Q: What does r2SCAN-L give for a neutral B interstitial in W3RhB3 (Cmcm) (42-atom cell)?
A: The D(E) averaged from about 0.4 eV below to about 0.4 eV above EF is 0.390 states/eV per atom.

Task: estimate the r²SCAN result for monoclinic BiTi₂Hf (No. 11).
Answer: D(E) averaged from about 0.4 eV below to about 0.4 eV above EF 0.741 states/eV per atom

Q: What does r²SCAN give for the point defect Si_C in cubic In₂Y₆C (No. 225) (1 in every 4 substituted)?
A: The D(E) averaged from about 0.4 eV below to about 0.4 eV above EF is 0.691 states/eV per atom.

Q: What does optB88-vdW give for trigonal diplatinum silicide (No. 157)?
A: The D(E) averaged from about 0.4 eV below to about 0.4 eV above EF is 0.193 states/eV per atom.